DFT results

transition-state theory on HSE06-D3(BJ)//r2SCAN+rVV10 with a CCSD(T) cluster correction predicts that the reaction SiCl4(g) + H* → SiCl3* + HCl(g) (exchange with a surface group; the two bonds swap partners) at a surface Si atom on H-covered Si(111) (1.15 nm² cell) (remark: not checked against measurements) has a log10(kf/s⁻¹) at 800 °C starting from the adsorbed pre-reaction complex of -0.6 and a log10(kf/s⁻¹) at 1000 °C starting from the adsorbed pre-reaction complex of 1.5.